First-principles data

r2SCAN gives monoclinic Ba-Sr-Au compound BaSrAu (space group No. 10) a volume of 46 Å³ per atom.
HSE06 gives VP2 (space group P6/mmm) a calculated band gap of 0.0 eV.
TPSS gives hexagonal vanadium selenide VSe (space group No. 194) (under biaxial strain of -1.6% in the (0001) plane) (remark: not the ground state) a density of states within about 0.2 eV of the Fermi level of 0.648 states/eV per atom, a mean Fermi velocity of 2.571 10⁵ m/s, a spin polarisation near the Fermi level of 40.45 % and a largest spin moment on one atom of 2.373 μB.
HSE06 gives tetragonal zirconium titanium platinum silicide ZrTiPt$_{2}$Si$_{2}$ (space group No. 115) (under biaxial strain of -0.8% in the (100) plane) a calculated band gap of 1.7 eV.
HSE06 gives Au3InSb (space group P-6m2) a formation energy of 0.0 eV per atom.
PET-OMat-S (machine-learned potential) gives tetragonal Ca-La-Ir-Ru compound Ca$_{4}$La$_{4}$IrRu (space group No. 139) (under biaxial strain of +0.5% in the (001) plane) a lowest optical phonon at the zone centre (negative if imaginary) of -33.26 cm⁻¹.
PBEsol gives orthorhombic Ca-Ag-Au compound Ca$_{2}$AgAu (space group No. 38) a resistivity at 300 K of 13 μΩ cm.
PET-OMat-S (machine-learned potential) predicts that MgCdGe2As4 (space group I-4) (+1% uniaxial strain along [100]) has a volume of 26 Å³ per atom.
PET-MAD-S 1.6 (machine-learned potential) gives rhombohedral Mg$_{3}$CdSe$_{2}$Te$_{2}$ (space group No. 160) (remark: without LO-TO splitting) a highest zone-center phonon frequency of 318 cm⁻¹.
EAM (force field) predicts that tetragonal Fe-Co-Pd compound FeCo$_{2}$Pd (space group No. 99) has an elastic constant C44 of 98.41 GPa, a Poisson's ratio (Hill average) of 0.365, a longitudinal speed of sound in a polycrystal of 5.045 km/s, a transverse speed of sound in a polycrystal of 2.327 km/s and an elastic Debye temperature of 338.2 K.
PBEsol gives trigonal SnSi$_{2}$Ge$_{3}$ (space group No. 156) an elastic Debye temperature of 345.8 K.
rSCAN gives cubic calcium tungsten fluoride CaWF$_{6}$ (space group No. 225) a volume of 19 Å³ per atom.